Calculated properties

With r²SCAN, we obtain for NaTaO3 (R-3) a mass density of 6.53 g/cm³, an energy above the convex hull of competing phases of 28 meV/atom and a cohesive energy of the solid of 6.38 eV atom⁻¹. As measured, NaTaO3 (perovskite type, Pnma) has a density of 7.119 g/cm³ (X-ray cell volume).

With r²SCAN+rVV10, we obtain for YLuBr3Cl3 (R3) a mass density of 4.05 g/cm³, an energy above the convex hull of competing phases of 8 meV/atom and a cohesive energy of the solid of 4.54 eV atom⁻¹.

Calculations on PtAlP (F-43m) with r²SCAN yield a mass density of 8.55 g/cm³, an energy above the convex hull of competing phases of 297 meV/atom, a cohesive energy of the solid of 4.85 eV atom⁻¹ and a DOS at EF of 0.22 per eV per atom.

With r²SCAN, we obtain for K2SiO3 (Cmcm) a mass density of 2.59 g/cm³ and a cohesive energy of the solid of 5.00 eV atom⁻¹. Measurements on K2SiO3 (orthorhombic) find a density of 2.417 g/cm³.

With r²SCAN+rVV10, we obtain for WO2F2·H2O (Pmn21) a mass density of 4.55 g/cm³, an energy above the convex hull of competing phases of 32 meV/atom and a cohesive energy of the solid of 4.95 eV atom⁻¹.

Calculations on TlPtRb (P2_1/m) with r²SCAN yield a mass density of 8.20 g/cm³, an energy above the convex hull of competing phases of -4 meV/atom and a DOS at EF of 0.19 per eV per atom.

With r²SCAN, we obtain for NaTi2(AsO4)3 (R-3c) a mass density of 3.52 g/cm³, an energy above the convex hull of competing phases of -12 meV/atom and a cohesive energy of the solid of 5.05 eV atom⁻¹.

With r²SCAN, we obtain for ReTi2 (P-3m1) a mass density of 10.01 g/cm³, a cohesive energy of the solid of 5.98 eV atom⁻¹ and a DOS at EF of 0.85 per eV per atom.

With r²SCAN, we obtain for CsSbCO3F2 (P1) a mass density of 3.89 g/cm³, an energy above the convex hull of competing phases of -4 meV/atom and a cohesive energy of the solid of 4.65 eV atom⁻¹.

With r²SCAN, we obtain for WScC2 (P6_3/m) a mass density of 9.42 g/cm³, a cohesive energy of the solid of 7.28 eV atom⁻¹ and a DOS at EF of 0.316 per eV per atom.

Calculations on Ba3NaS3Br (R3m) with r²SCAN yield a mass density of 3.91 g/cm³, an energy above the convex hull of competing phases of 70 meV/atom and a cohesive energy of the solid of 4.37 eV atom⁻¹.

Calculations on LuO3H3 (P6_3/m) with r²SCAN yield a mass density of 6.54 g/cm³, an energy above the convex hull of competing phases of 11 meV/atom and a cohesive energy of the solid of 4.90 eV atom⁻¹.